Computed values

ωB97M-V//ωB97X-D3(BJ) predicts that the gas-phase dissociation In(acac)⁺ → In + acac⁺ (rearranged) (acac: acetylacetonato) (remark: not checked against measurements) has a dissociation energy D_0 of 4.31 eV.